Computed values

Crystal	Theory	Remark	Migration activation energy Em of interstitial(cy) S parallel to [11-4] [eV]
diffusion of S along the Σ9 (221)[1-10] symmetric tilt grain boundary of fcc Ag	RPBE	the same calculation in r2SCAN missed its lab check; may depend on the cell's width	0.86